First-principles data

| formula | symmetry | theory | remark | net magnetic moment μ [Bohr magnetons per atom] |
|---|---|---|---|---|
| tetragonal S12A7 (Sr12Al14O33) | I-4 | r²SCAN | - | 0.0 |
| orthorhombic S2SnZn | Pnma | HSE06+D3 | - | 0.0 |
| monoclinic Ag7Al7Te32Tl2Zn16 | Cm | HSEsol | - | 0.0 |
| Rb2MgS3 | P-1 | r²SCAN+rVV10 | - | 0.0 |
| Pd2Cu8AgAu13 | P4mm | r²SCAN | - | 0.0 |
| rhombohedral Al2Ga6N10NaTa | R3m | r²SCAN | - | 0.0 |
| tetragonal Gd4PbSe3 | I4/mmm | r²SCAN+rVV10 | - | 0.0 |
| monoclinic sodium hafnate (Na2HfO3) | C2/m | r²SCAN+rVV10 | - | 0.0 |
| monoclinic AsMo3Se15Ta5 | Cm | r²SCAN+rVV10 | - | 0.0 |
| monoclinic AcRu4Th3 | Pm | r²SCAN | - | 0.0 |
| Mg8NbSb3N12 | P2 | r²SCAN | - | 0.0 |
| tetragonal CoFeSi4 | P4/mmm | r²SCAN | - | 0.0 |
| tetragonal Cu2PbS4Si | I-42m | HSE | - | 0.0 |
| tetragonal Ni4Rh | I4/m | r²SCAN | - | 0.8 |
| trigonal lithium metaborate (LiBO2) | P3121 | r²SCAN | - | 0.0 |
| orthorhombic CsO5Sc3 | Pmmm | r²SCAN | - | 0.0 |
| monoclinic AlLi4N6SiSr2Y | Cm | r²SCAN | - | 0.0 |
| KSc3Ta2W2O16 | P2/c | r²SCAN | - | 0.0 |
| CsLu2CuTeSe3 | P3m1 | r²SCAN+rVV10 | - | 0.0 |
| hexagonal CsNiO9V3 | P-6c2 | GGA-PBEsol | the magnetic order is undecided | 0.1 |
| orthorhombic copper peroxide (CuO2) | Pbca | r²SCAN+U+rVV10 | - | 0.0 |
| Se2S | C2 | HSE | - | 0.0 |
| hexagonal Ni3V | P63/mmc | r²SCAN | - | 0.0 |
| orthorhombic CdF3In | Pnma | HSE | - | 0.0 |